Computed values

| Formula | Symmetry | Case | Functional | DOS near E$_{F}$ (about ±0.2 eV) [states/eV per atom] |
|---|---|---|---|---|
| NbYSe$_{2}$Te$_{2}$ | P-6m2 | at 2 GPa | LDA | 0.944 |